DFT results

Q: What does DFT (LDA) give for elemental sulfur (space group Pbam) ([001] axis strained uniaxially by -1%) (remark: doubtful)?
A: The E_strained − E_unstrained is 1.398 meV per atom.

Q: What does WC give for hcp copper ((112̄0) biaxial strain, ε∥ = +2.4%, ε⊥ = 0) (remark: doubtful)?
A: The E_strained − E_unstrained is 13.76 meV per atom.

Q: What does CHGNet 0.3.0 (machine-learned potential) give for In₃Ga₃AlSb₇ (space group R3m) ([0001] axis strained uniaxially by -2%)?
A: The E_strained − E_unstrained is 0.700 meV per atom and the uniaxial stress (tension positive) is -0.332 GPa.

Task: estimate the DFT-PBE result for ZrTiO4 (space group P21/m) (+0.75% biaxial strain in the (100) plane).
Answer: E_strained − E_unstrained 1.112 meV per atom and average in-plane stress (tensile positive) 2.228 GPa

Task: estimate the DFT (LDA) result for orthorhombic bismuth nickel oxide (space group Pnma) ((001) biaxial strain, ε∥ = +3%, ε⊥ = 0) (remark: doubtful).
Answer: E_strained − E_unstrained 23.08 meV per atom

Q: What does MACE-MPA-0 (machine-learned potential) give for bismuth monotelluride (space group R3̄m) ((0001) biaxial strain, ε∥ = +1%, ε⊥ = 0) (remark: doubtful: it relaxed to a cell whose proportions differ from the given one's by over 8%)?
A: The E_strained − E_unstrained is 1.975 meV per atom and the average in-plane stress (tensile positive) is 0.898 GPa.

Task: estimate the DFT-PBEsol result for SrCa2F6 (space group I4/mmm) (+3% uniaxial strain along [100], other dimensions held).
Answer: E_strained − E_unstrained 4.002 meV per atom and uniaxial stress (tension positive) 3.518 GPa

Task: estimate the PET-OMat-S (machine-learned potential) result for FeCo₂Ni (space group P4/mmm) (+2% [100] uniaxial strain, lateral dimensions fixed).
Answer: E_strained − E_unstrained 3.204 meV per atom and uniaxial stress (tension positive) 4.582 GPa

Task: estimate the DFT-PBE result for ZrMoN₂ (space group P3̄m1) ((0001) biaxial strain, ε = +0.5%).
Answer: E_strained − E_unstrained 0.881 meV per atom and average in-plane stress (tensile positive) 2.473 GPa

Q: What does SevenNet-l3i5 (machine-learned potential) give for CaCdZnO₃ (space group P3m1) ((0001) biaxial strain, ε = -3%)?
A: The E_strained − E_unstrained is 10.69 meV per atom and the average in-plane stress (tensile positive) is -3.761 GPa.

Task: estimate the DFT-PBE result for Pb₆S₅Se (space group P3̄m1) ((0001) biaxial strain, ε = -1.2%).
Answer: E_strained − E_unstrained 2.009 meV per atom and average in-plane stress (tensile positive) -0.966 GPa

Task: estimate the PET-MAD-S 1.6+D3(BJ) (machine-learned potential) result for In₃GaSe₃S (space group P3m1) ((0001) biaxial strain, ε = -1.5%).
Answer: E_strained − E_unstrained 3.735 meV per atom and average in-plane stress (tensile positive) -1.514 GPa

Q: What does DFT-PBEsol give for SbVSe₂Te₂ (space group P2/m) ((100) biaxial strain, ε = -1%) (remark: doubtful)?
A: The E_strained − E_unstrained is 1.259 meV per atom.

Task: estimate the SevenNet-0 (machine-learned potential) result for ordered Sn₀.₁₂₅Si₀.₃₇₅Ge₀.₅ (space group R3m) ((101̄0) biaxial strain, ε = -3.6%).
Answer: E_strained − E_unstrained 18.14 meV per atom and average in-plane stress (tensile positive) -3.431 GPa

Task: estimate the rev-vdW-DF2 result for Ge₂Sb₄Se₃Te₅ (space group R3m) ((0001) biaxial strain, ε = +1.5%).
Answer: E_strained − E_unstrained 2.938 meV per atom and average in-plane stress (tensile positive) 1.079 GPa

Q: What does GFN1-xTB (tight binding) give for Bi₂Te₂Se (space group R3̄m) ((0001) biaxial strain, ε = -4.5%)?
A: The E_strained − E_unstrained is 18.82 meV per atom and the average in-plane stress (tensile positive) is -2.390 GPa.

Task: estimate the DFT-PBE result for natrite (disodium carbonate) ((001) biaxial strain, ε = +0.75%).
Answer: E_strained − E_unstrained 0.341 meV per atom and average in-plane stress (tensile positive) 0.807 GPa

Q: What does PET-OMat-S (machine-learned potential) give for Cd₂Zn₈S₈TeSe (space group Pm) ([100] axis strained uniaxially by -0.75%)?
A: The E_strained − E_unstrained is 0.278 meV per atom and the uniaxial stress (tension positive) is -0.525 GPa.

Task: estimate the PET-OMAD-S (machine-learned potential) result for MoReS2Te2 (space group Imm2) (+3% biaxial strain in the (001) plane, other dimensions held).
Answer: E_strained − E_unstrained 17.15 meV per atom and average in-plane stress (tensile positive) 3.943 GPa

Task: estimate the EAM (force field) result for Fe₂Co₂PtNi₇ (space group Pmm2) ((001) biaxial strain, ε∥ = +4.5%, ε⊥ = 0).
Answer: E_strained − E_unstrained 45.00 meV per atom and average in-plane stress (tensile positive) 12.47 GPa

Task: estimate the EAM (force field) result for Co2PdNi3 (space group P3m1) (-4.5% biaxial strain in the (0001) plane).
Answer: E_strained − E_unstrained 61.21 meV per atom and average in-plane stress (tensile positive) -20.70 GPa

Task: estimate the DFT (LDA) result for wurtzite CdSe (space group P63mc) (+0.75% shear strain between [11-20] and [1-100]).
Answer: E_strained − E_unstrained 0.076 meV per atom and stress in shear 0.116 GPa

Q: What does DFT (LDA) give for a sheet of SnSeTe (+2.4% biaxial strain in its plane) (remark: doubtful)?
A: The E_strained − E_unstrained is 10.42 meV per atom.

Task: estimate the DFT-PBE result for Bi₂RuFeO₆ (space group R3) ((0001) biaxial strain, ε = +1%) (remark: doubtful).
Answer: E_strained − E_unstrained 1.662 meV per atom and average in-plane stress (tensile positive) 2.103 GPa